Within PBEsol on HSE06 geometries, the Ni_Ga defect in GaN (charge -1, spin 1, about C1 symmetry, nucleus: Ga with 4 N at 1.90 to 1.96 Å, 3.21 Å from the atom with the most spin) is found to have a ⁶⁹Ga quadrupole coupling constant of -13.2 MHz and a spin-up minus spin-down electron count in the atom's Voronoi cell of -0.001 electrons.